With r²SCAN+rVV10//rev-vdW-DF2, we obtain for CH3CHOH adsorbed on Mo(110) precovered with 3.6 PF3 per nm² (1.12 nm² cell) (remark: the same calculation in rev-vdW-DF2 missed its lab check on clean surfaces) a formation energy (against CH4(g), H2O(g) and H2(g)) of 0.76 eV and a change in adsorption energy from the clean surface (positive if weaker) of -0.27 eV. With r²SCAN+rVV10//rev-vdW-DF2, we obtain for the reaction RuF5* + H* → RuF4* + HF* on Ru(0001) precovered with 11.8 H per nm² (1.02 nm² cell) (remark: the same calculation in rev-vdW-DF2 missed its lab check on clean surfaces' barriers; only an estimate, as no saddle converged) an activation barrier from the separately adsorbed reactants of 1.67 eV. With DFT-r2SCAN, we obtain for an O atom (bonded to 3 Ga; 2.73 Å from the defect) at an O vacancy holding one H (charge -1; as H on metal; the missing O was bonded to 2 Ga and 1 Zn; nearest metals Ga at 1.6 Å, Ga at 1.6 Å, Zn at 2.3 Å, Ga at 2.9 Å and Ga at 3.1 Å) in a-Ga-Zn-O (cation ratio Ga:Zn = 5:1) (remark: such values missed their lab check; a learned potential made the glass; metals trap two of the electrons) a quadrupole coupling C_Q of ¹⁷O of 5.69 MHz and a field-gradient asymmetry η of 0.42. With PBEsol on HSE06 geometries, we obtain for a substitutional Si impurity at the Ga site next to a Ga vacancy in zinc-blende GaP (charge +1, spin 3/2, about Cs symmetry, nucleus: P with 4 Ga at 2.36 to 2.37 Å, 6.7 Å from the atom with the most spin, mean of 2 alike) (remark: the ground state is unsure; not a gapped ground state in this method; the isotropic part lacks core polarization; in a test radical the isotropic part was over 25% off the all-electron value) an isotropic ³¹P hyperfine coupling a of 11.5 MHz and an axial ³¹P hyperfine coupling b (A∥ = a + 2b) of 5.59 MHz. Calculations on the etch step SF6(g) → F (on 1 Hf) + SF5 (on 1 Hf and 1 O) (SF6 breaking its S-F bond) on pristine amorphous HfO2 surface (periodic surface cell, 1.19 nm² in area) with rev-vdW-DF2//r²SCAN+rVV10 (remark: not checked against measurements; a lower path may exist; one patch of a glass that a learned potential made) yield an activation barrier (from the adsorbed state) of 1.03 eV, a transition-state energy (relative to the separated reactants) of 0.68 eV, a reverse barrier of 2.37 eV and an overall barrier (largest rise from any state to a later one) of 1.03 eV. With PBEsol on HSE06 geometries, we obtain for Ca on Ga's site next to P on N's site in wurtzite GaN (space group P63mc) (charge 0, spin 1/2, about C3v symmetry, nucleus: N with 4 Ga at 1.95 to 1.97 Å, 3.13 Å from the atom with the most spin, mean of 3 alike) an isotropic ¹⁴N hyperfine coupling a of 5.56 MHz, an axial ¹⁴N hyperfine coupling b (A∥ = a + 2b) of 3.30 MHz, a quadrupole coupling eQVzz/h of ¹⁴N of 0.45 MHz and a net spin on the atom (in its Voronoi cell) of 0.064 electrons. With PBEsol (partly with r²SCAN force constants) + T-matrix and Boltzmann transport, we obtain for a substitutional P impurity at the Te site in zinc telluride (ZnTe) (space group No. 216) (net charge -1 per defect, number density 1 x 10^20/cm^3, scattering by free charge carriers excluded) (remark: the same calculation in r2SCAN missed its lab check on dopants that give free carriers; the defect's scattering is probably a little low) a lattice thermal conductivity at 200 K of 24.6 W/(m K), a lattice thermal conductivity at 400 K of 12.3 W/(m K) and a lattice thermal conductivity at 600 K of 7.58 W/(m K). With DFT-r2SCAN, we obtain for an O atom (of a hydroxyl; neighbours Zn at 1.96 Å (which has 5 O), Zn at 2.08 Å (4 O); H at 0.970 Å; 0.97 Å from the defect) at interstitial H (charge -1; as a hydroxyl; nearest metals Ga at 2.5 Å, Zn at 2.6 Å, Zn at 2.8 Å, Zn at 2.8 Å and Ga at 3.1 Å) in a-Ga-Zn-O (cation ratio Ga:Zn = 1:1) (remark: not checked against measurements; a learned potential made the glass; metals trap two of the electrons; includes a lasting rearrangement of the glass; without the cell's charged background, about 0.2 eV higher per unit of positive charge; with the core hole its sign may differ) an initial-state O 1s binding-energy shift (relative to its element's mean in the defect-free film) of -0.46 eV and an initial-state O 1s binding-energy shift (relative to the same atom without the defect) of -0.14 eV. With DFT-HSE06, we obtain for a substitutional N impurity at the C site next to a substitutional S impurity at the C site in 4H-SiC (space group No. 186) (lowest-energy structure taken separately for each charge) (remark: the pair may not be bound; not checked against measurements) a relaxation volume (charge +2, Fermi level at the valence band top) of 7.6 Å³, a relaxation volume (charge +2, Fermi level at the conduction band bottom) of 8.4 Å³, a slope of the formation energy with tensile biaxial strain in the (001) plane (charge +2, Fermi level at the valence band top) of -273 meV/%, a slope of the formation energy with tensile strain under uniaxial stress along [100] (charge +2, Fermi level at the valence band top, minimum over orientations) of -119 meV/% and a slope of the formation energy with tensile strain under uniaxial stress along [100] (charge +2, Fermi level at the valence band top, maximum over orientations) of -101 meV/%. With BEEF-vdW on rev-vdW-DF2 geometries, we obtain for an ordered monolayer of the amine C12H27N (R-NH2 → RNH2*, R = dodecyl) on clean wz-ZnO(10-10) surface (3.98 × 10¹⁴ molecules/cm², 2 per cell) (remark: not checked against measurements) a reaction energy per molecule (from the uncoated surface and the gas, negative if favourable) of -1.78 eV. Calculations on the third first-order saddle point for HF2⁻-induced rupture of the Si-Si bond in a Si(OH)3-SiH(SiH3)2 cluster representing silicon, in aqueous solution (3 further explicit waters, etchant at 1 mol/L, associative path; at this point: H transfer) with ωB97M-V/SMD//B3LYP-D4 yield an intrinsic atomic orbital charge on the central Si of 1.99 e and an intrinsic atomic orbital charge on the leaving Si of -0.30 e. With RPBE on rescaled r²SCAN geometries, we obtain for one additional N atom incorporated in an amorphous Ti35Al15N50 matrix (in one cell, at the most stable site, with nearby atoms Al 1.84, Ti 1.89, Ti 2.06, Ti 2.26, Ti 2.40 Å away, without zero-point energy) (remark: not checked against measurements; a learned potential made the glass) a solution energy at the most stable site (per atom, from N2 gas) of -1.81 eV. Calculations on an O atom (in CHO; bonded to C, and to Ge of the surface) of reacted CO (turned into CHO2 (with OH from the slab, on Ge)) on Ge(100)-(2×1) with one OH and one H coadsorbed on each dimer in a non-alternating arrangement along the row (adsorbate coverage of 0.78 per nm²) with r²SCAN ΔSCF on r²SCAN+rVV10 geometries (remark: not checked against measurements; other products may be lower) yield a core-level O 1s binding-energy shift (relative to O bonded to C in gaseous CO) of -5.53 eV, an initial-state part of the O 1s shift (relative to O bonded to C in gaseous CO) of -1.54 eV and a final-state (screening) part of the O 1s shift (relative to O bonded to C in gaseous CO) of -3.99 eV. Calculations on Os on C's site in C (space group Fd-3m) (charge -1, spin 1/2, about C3v symmetry, nucleus: Os with 12 C at 1.82 to 2.59 Å, part of the defect and with the most spin) with DFT-HSE06 (remark: transition-metal guests' couplings missed their lab check; the orbital term is left out, and may be large; the isotropic part lacks core polarization; in a test radical the isotropic part was over 25% off the all-electron value) yield an axial ¹⁸⁹Os hyperfine coupling b (A∥ = a + 2b) of 168 MHz. With r²SCAN molecular dynamics, we obtain for one impact of a neutral 35 eV Ar atom on bare a-Al2O3 surface (normal impact, 0.1 Å off the highest Al site, straight-line path 0.10 Å from an Al 0.5 Å beneath the top and 1.69 Å from an O at the top, slab temperature 0 K, depth zero at the host's top atom, positive beneath and negative above it) (remark: one trajectory, not a mean; a learned potential made the glass) a distance from the projectile to its nearest atom (at 71.3 fs) of 3.21 Å, a distance from the projectile to its nearest atom (at 95.1 fs) of 3.18 Å and a distance from the projectile to its nearest atom (at 120.7 fs) of 3.53 Å. With r²SCAN+rVV10, we obtain for antipolar orthorhombic (Pbca) ZrO2 with N on 3.12% of the anion sites and compensating vacancies on 1.56% of the O sites (clamped to the polar phase's (111) plane at 0% biaxial strain, in its own lowest orientation, Zr32O61N2 cell) (remark: not checked against measurements) an energy relative to the polar Pca21 film of -10.4 meV per formula unit.